BEEF-vdW on rev-vdW-DF2 geometries gives an ordered monolayer of the phosphonic acid C6H7O3P (R-PO(OH)2 → RPO3H* + H*, R = phenyl, H* on a surface anion) on rutile GeO₂, clean (110) surface (remark: not checked against measurements; sensitive to the slab's thickness; a small difference, which magnifies errors; at one density or more, not every molecule is bonded to the surface; at one density or more, protons moved, so the layer isn't quite the equation's product; at one density or more, a proton has passed between the heads, so the equation gives their average form) a reaction energy per added molecule (on going from 3.74 to 4.20 per nm², negative if favourable) of -0.2 eV.